Computed values

Task: estimate the r²SCAN+rVV10 result for the reaction La-O + H2O → La-OH + H-O of one molecule with one La-O bond in vitreous LaAlO<sub>3</sub> (at one 2.5 Å bond picked for a low transition state, with the attacked La bonded to 6 O, and the leaving O to 1 Al and 3 La at angles of 91°, 111° and 141° to the bond, in the product) (remark: a learned potential made the glass; other bonds change too; the attacked bond doesn't fully break).
Answer: leaving-group distance d(La–O_lg) at the attacked La 2.53 Å, La(attacked)–O(molecule) distance 2.48 Å, interatomic distance between the reacting molecule's O and the migrating H 2.06 Å and leaving O–transferred H separation 0.98 Å

Task: estimate the r²SCAN+rVV10 result for the reaction La-O + H2O → La-OH + H-O of one molecule with one La-O bond in vitreous La<sub>2</sub>Si<sub>2</sub>O<sub>7</sub> (at one 2.51 Å bond picked as typical, with the attacked La bonded to 7 O, and the leaving O to 1 Si and 2 La at angles of 97° and 136° to the bond, in the product) (remark: a learned potential made the glass; other bonds change too).
Answer: leaving-group distance d(La–O_lg) at the attacked La 3.95 Å, La(attacked)–O(molecule) distance 2.27 Å, interatomic distance between the reacting molecule's O and the migrating H 3.38 Å and leaving O–transferred H separation 1.00 Å